First-principles data

Interstitial O in α-dibismuth trimolybdenum dodecaoxide was studied in r2SCAN with HSE06 band edges (remark: further charges may be stable), where its transition level above valence band (+2/+1) equals 1.04 eV, its transition level below conduction band (+2/+1) equals 2.65 eV, its transition level above valence band (+1/0) equals 1.08 eV, its transition level below conduction band (+1/0) equals 2.60 eV, its transition level above valence band (0/-2) equals 1.90 eV and its transition level below conduction band (0/-2) equals 1.78 eV.

Within r2SCAN with HSE06 band edges, substitutional Al on the Ti site in double perovskite lanthanum magnesium titanate is found to have a transition level above valence band (0/-1) of 0.84 eV and a transition level below conduction band (0/-1) of 4.10 eV.